DFT results

Ag1 Au1 In1 Ni1 in #216 was studied in MACE-MPA-0 (machine-learned potential), where its formation enthalpy equals -0.01 eV atom⁻¹.
Within WC, CsGaBr6 in P1 (remark: doubtful: it includes the strain energy of another functional's geometry) is found to have a formation enthalpy of -1.07 eV atom⁻¹.
Co1 Nb2 Ni1 Si2 in #166 was studied in PBEsol, where its formation enthalpy equals -0.13 eV atom⁻¹.
Within r2SCAN+D3(BJ), Mo2 Pt2 S5 Te3 in #156 is found to have a formation enthalpy of -0.25 eV atom⁻¹.
AgGaSe2 in P42/m was studied in PBEsol, where its formation enthalpy equals -0.31 eV atom⁻¹. In experiments on AgGaSe2 (I-42d), the formation enthalpy is -239.4 kJ/mol (298 K, EMF).
La4PdIrSn8 in Cm was studied in vdW-DF-cx (remark: doubtful: it includes the strain energy of another functional's geometry), where its formation enthalpy equals -0.70 eV atom⁻¹.
N7 Ti5 W1 Zr1 in #160 was studied in AM05 (remark: doubtful: it includes the strain energy of another functional's geometry), where its formation enthalpy equals -1.56 eV atom⁻¹.
Within r2SCAN, Fe1 Lu1 Si1 in #63 (remark: doubtful: it relaxed to a cell whose proportions differ from the given one's by over 8%) is found to have a formation enthalpy of -0.50 eV atom⁻¹.
Ga3 Y1 in #139 was studied in optB88-vdW (remark: doubtful: it includes the strain energy of another functional's geometry), where its formation enthalpy equals -0.48 eV atom⁻¹.
InSbTe2 in P4/mmm was studied in r2SCAN, where its formation enthalpy equals -0.21 eV atom⁻¹.
Within HSE06, As2 Mg4 P1 Rb1 in #123 is found to have a formation enthalpy of -0.76 eV atom⁻¹.
F6 K3 Sc1 in #87 was studied in PBEsol, where its formation enthalpy equals -3.31 eV atom⁻¹.
La4 P2 Sb1 Se1 in #10 was studied in optB88-vdW (remark: doubtful: it includes the strain energy of another functional's geometry), where its formation enthalpy equals -1.72 eV atom⁻¹.
Within vdW-DF-cx, Mo2 N1 W1 in #194 (remark: doubtful: it includes the strain energy of another functional's geometry) is found to have a formation enthalpy of -0.17 eV atom⁻¹.
Within r2SCAN, Co5 Ge3 Ni1 in #193 (remark: doubtful: it includes the strain energy of another functional's geometry) is found to have a formation enthalpy of -0.02 eV atom⁻¹.
Co1 Ru3 Si5 W1 in #99 was studied in RPA@r2SCAN, where its formation enthalpy equals -0.33 eV atom⁻¹.
Within MACE-MPA-0 (machine-learned potential), Mo4 W1 in #12 is found to have a formation enthalpy of 0.00 eV atom⁻¹.
Within PBEsol, WRhNiAg in P4mm is found to have a formation enthalpy of 0.27 eV atom⁻¹.
Al2 Co5 Ni1 in #139 was studied in HSE06 (remark: doubtful), where its formation enthalpy equals -0.37 eV atom⁻¹.
CuZnAs in P63mc was studied in r2SCAN, where its formation enthalpy equals -0.11 eV atom⁻¹.
Within HSE06, Hg1 Pb2 S1 Se2 in #36 is found to have a formation enthalpy of -0.42 eV atom⁻¹.
Bi1 Se4 Ta1 in #12 was studied in PET-OMat-S (machine-learned potential) (remark: doubtful: it includes the strain energy of another functional's geometry), where its formation enthalpy equals -0.50 eV atom⁻¹.
Within HSE06, Pb4 S2 Se3 Zn1 in #166 is found to have a formation enthalpy of -0.55 eV atom⁻¹.
Be1 Hg5 S3 Se3 in #156 was studied in r2SCAN, where its formation enthalpy equals -0.28 eV atom⁻¹.